Computed values

At the r2SCAN level, a (1 0 0)-oriented KSbO3-type Ru3Bi3O11 surface (remark: perhaps lowered by a distortion) shows a surface formation energy of 0.90 J/m².
According to r2SCAN, Ir10Co8Mn2B (No. 194) (remark: the magnetic order is undecided) has a max. atomic moment of 3.77 μB, a μ_0M_s of 0.00 T, a magnitude of the spin polarization at the Fermi level of 0.00 % and an energy gain of the FM state over the most stable alternative spin configuration of -19 meV per magnetic atom.
According to r2SCAN+U, samarium nickelate (No. 62) has a modulus of rigidity (G) of 82 GPa and a Young modulus of 213 GPa.
According to r2SCAN, a (1 0 0)-oriented Au2SiO3 surface (No. 76) (remark: may be polar) has a surface formation energy of 0.88 J/m².
At the HSE06 level, GaTiAsO6 (P321) shows a calculated band gap of 4.25 eV.
At the r2SCAN level, Y8Si5 (I4/mcm) shows a modulus of rigidity (G) of 39 GPa and a Young modulus of 98 GPa.
According to HSE06, KB21H18 (No. 176) has a calculated direct band gap of 5.42 eV.
According to r2SCAN, a (10-10)-oriented Pd4LaB surface (No. 191) has a surface formation energy of 1.46 J/m².